Computed values

Within DFT-PBEsol, cubic In$_2$Ni$_6$C (Fm-3m) is found to have a density of states within about 0.2 eV of the Fermi level of 0.657 states/eV per atom, a shear modulus (Hill average) of 55.71 GPa, a Young's modulus (Hill average) of 151.9 GPa, an elastic constant C11 of 239.7 GPa, an elastic constant C12 of 158.4 GPa and an elastic constant C44 of 68.81 GPa.
Zr substituting for Ti (site 2 of 3) in TiTaO4 (Cmm2) (1 in 6) was studied in DFT-r2SCAN, where its substitution energy equals -0.52 eV.
Within DFT-r2SCAN, Ga$_{\mathrm{In}}$ in Ni3Sn-type InTi$_3$ (on 1 of 6 sublattice sites) is found to have a density of states within about 0.4 eV of the Fermi level of 1.101 states/eV per atom.
A (001) slab of Ni$_2$Ir$_5$Fe$_2$ (roughly 11 angstroms thick, using the ordered phase's crystallographic axes) was studied in rev-vdW-DF2 (remark: not the ground state), where its work function equals 5.33 eV.
Within TM, monoclinic Mn$_4$Pd$_3$Co$_2$ (C2/m) (remark: doubtful: it includes the strain energy of another functional's geometry) is found to have a formation energy of 0.04 eV/atom.
Within HISS, the (001) surface of LiBeN (P21/c) (7.1 Å film) is found to have an electron affinity of 3.09 eV.
orthorhombic AgCoRuNb (Pmmm) was studied in DFT-PBEsol (remark: doubtful: the average over energy may be far from the value at the Fermi level itself, and can even change the other way), where its spin polarisation near the Fermi level equals -43.56 %.
cubic GaIn$_8$Pt$_3$ (Pm-3m) was studied in MACE-MPA-0 (machine-learned potential), where its longitudinal speed of sound in a polycrystal equals 3.294 km/s, its transverse speed of sound in a polycrystal equals 1.668 km/s and its elastic Debye temperature equals 195.4 K.
Within HSEsol, O$_{\mathrm{N}}$ in orthorhombic InZr$_3$N (Cmcm) (on 1 of 6 sublattice sites) is found to have a density of states within about 0.4 eV of the Fermi level of 0.393 states/eV per atom.
A 2D sheet of monoclinic TiZr$_2$S$_3$Se$_3$ (Cm) (1 ML) was studied in HSE06+D3, where its mean distance to the nearest neighbour equals 2.519 Å, its height between the outermost atoms equals 3.241 Å, its lattice constant a equals 3.640 Å and its lattice constant b equals 18.88 Å.
Within DFT-PBEsol, tetragonal NiPdLaGe$_2$ (100) (P4/nmm) (4.2-Å-thick slab) is found to have a surface energy of 1.36 J/m2.
hexagonal Pt$_2$B (10-11) (P6$_3$/mmc) (9.8-Å-thick slab) was studied in DFT-HSE06, where its work function equals 5.15 eV.
Within DFT (LDA), Sb$_{\mathrm{Sn}}$ (site 3 of 5) in monoclinic Si$_6$GeSn$_5$ (Cm) (on 1 of 15 sublattice sites) is found to have a density of states within about 0.4 eV of the Fermi level of 0.169 states/eV per atom.
In substituting for Hg (site 2 of 2) in MgHg2Zn3Te6 (P3m1) (1 in 8) was studied in PET-OMAD-S (machine-learned potential), where its substitution energy equals -0.30 eV.
Al$_{\mathrm{Sn}}$ in monoclinic SnPt$_3$La (P2) (on 1 of 6 sublattice sites) was studied in DFT-r2SCAN, where its substitution energy equals -0.77 eV.
Within SevenNet-l3i5 (machine-learned potential), N$_{\mathrm{i}}^{0}$ in 1T-platinum diselenide (27-atom supercell, Se-rich conditions) (remark: doubtful: it includes the strain energy of another functional's geometry) is found to have a formation energy of 2.94 eV.
Within DFT-r2SCAN, Ga$_{\mathrm{Zn}}$ in monoclinic ZnCa$_5$O$_6$ (C2/m) (on 1 of 4 sublattice sites) is found to have a net spin moment of the cell of 1 μB and a largest spin moment on one atom of 0.333 μB.
tetragonal Ti$_2$La$_3$N$_6$ (101) (I4/mmm) (11.6-Å-thick slab) was studied in HISS, where its work function equals 4.57 eV.
The (110) surface of Rh8Cu (I4/mmm) (16.9 Å film) was studied in BEEF-vdW, where its density of states within about 0.2 eV of the Fermi level equals 1.770 states/eV per atom.
hexagonal AlTi$_4$SiN$_2$ (P-6m2) was studied in HSE12s, where its density of states within about 0.2 eV of the Fermi level equals 0.365 states/eV per atom.
Pt$_{\mathrm{W}}^{0}$ in tetragonal PtRuW$_2$ (I4/mmm) (calculated in a cell of 32 atoms) was studied in DFT-r2SCAN, where its mean outward shift of the defect site's first shell of neighbours equals 0.011 Å and its largest shift of a host atom equals 0.029 Å.
Within DFT-PBEsol, a (001) film of FeNi2 (about 9 Å thick, with Pt for the outermost Fe) is found to have a magnetic moment of 1.01 μB/atom.
Mg2CdHgTeSe3 (P1) was studied in DFT-PBEsol, where its bulk modulus equals 46 GPa.
The (100) surface of Fe7Ni3 (C2/m) (6.3 Å film) was studied in DFT-HSE06 (remark: doubtful), where its spin polarisation near the Fermi level equals -52.72 %.
A 2D sheet of trigonal ThLi$_2$Br$_6$ (P-31m) (2 layers thick) was studied in rVV10, where its cleavage energy equals 0.24 J/m2.
Within MS-PBEl, triclinic Li$_2$RbCsSiO$_4$ (P-1) (remark: doubtful: it includes the strain energy of another functional's geometry) is found to have an energy of mixing from Rb2Li2SiO4 and Cs2Li2SiO4 in the P-1 structure of -1.005 meV/atom.
P$_{\mathrm{Te}}$ in orthorhombic Zn$_2$CdS$_2$Te (Imm2) (on 1 of 5 sublattice sites) was studied in DFT-PBEsol (remark: doubtful: it relaxed to a cell whose proportions differ from the given one's by over 8%), where its substitution energy equals 0.80 eV.
Within DFT-r2SCAN, trigonal RhTaBaO$_6$ (P312) is found to have a formation energy of -2.22 eV/atom.
Within r2SCAN+rVV10+SOC, V$_{\mathrm{Zr}}^{0}$ in tetragonal TaZrSi (P4/nmm) (24 atoms per supercell, pure elements as reference) is found to have a formation energy of 5.14 eV.
rhombohedral TaHf$_2$Se$_6$ (R-3) was studied in HSE06+D3(BJ), where its density of states within about 0.2 eV of the Fermi level equals 0.341 states/eV per atom.
Within DFT-HSE06, tetragonal Zn$_4$Pt$_5$W (110) (P4/mmm) (7.9-Å-thick slab) is found to have a density of states within about 0.2 eV of the Fermi level of 0.308 states/eV per atom.
Within DFT-PBEsol, MnP-type zirconium monotelluride (110) (Pnma) (6.7-Å-thick slab) (remark: doubtful: the cells may differ in a second way, such as a distortion that only some of them made, so their differences needn't come from the stated change) is found to have a density of states within about 0.2 eV of the Fermi level of 0.716 states/eV per atom.